Calculated properties

O10Te2V2Zn (P-1), 600 K by r²SCAN → frequency below which heat is carried (50%) 65 cm-1, frequency below which heat is carried (90%) 561 cm-1
ordered Mg0.5Cd0.5Te (P3m1) by r2SCAN+rVV10 (remark: without LO-TO splitting) → highest zone-center phonon frequency 250 cm-1
Aurivillius-phase Bi2O9W2 (Pbcn) by HSE → electronic permittivity 5.24, refractive index 2.29, birefringence 0.102, reflectance below the gap 0.153, electronic polarisability 24.7 Å³ per formula unit
AcHS (P6_3/mmc), 600 K by r²SCAN → median free path (heat carriers) 15 nm, median speed (heat carriers) 2.2 km/s, median lifetime (heat carriers) 6.9 ps
MgSiO3 post-perovskite (Cmcm) by r²SCAN → Frohlich coupling (hole) 4.8, Frohlich coupling (electron) 1.8
monoclinic GeP (C2/m), holes by HSE06 + SOC → Seebeck coefficient at 600 K (doping 1e+18 per cm³) 555 μV/K, Seebeck coefficient at 600 K (doping 1e+19 per cm³) 358 μV/K, Seebeck coefficient at 600 K (doping 1e+20 per cm³) 172 μV/K, Seebeck coefficient at 600 K (doping 1e+21 per cm³) 35 μV/K
Sn3GeO5 (P21), holes by HSE06 + SOC → highest power factor over relaxation time (with a coefficient of at least 100 microvolt per K, 300 K) 3.9 ×10¹⁰ W/(m K² s)
AgCrO6Te (Cc), 600 K by r²SCAN → median speed (heat carriers along the best direction) 2.1 km/s, median lifetime (heat carriers along the best direction) 4.1 ps